Computed values

Crystal & Space group & Functional & Remark & Undoped Seebeck coefficient (600 K) [μV/K] & Undoped Seebeck coefficient (900 K) [μV/K] \\
\hline
Cu2InAlSe2S2 & P1 & r2SCAN + SOC & The undoped crystal's own electrons and holes change the coefficient by 10 μV/K or more up to 10¹⁸ per cm³ at 900 K, and the second set's often at heavier doping and lower temperature too. Those values hang on the gap, and on giving electrons and holes the same relaxation time. r2SCAN usually makes a gap too narrow. HSE06 gives these bands a gap of 1.71 eV & -562 & -383 \\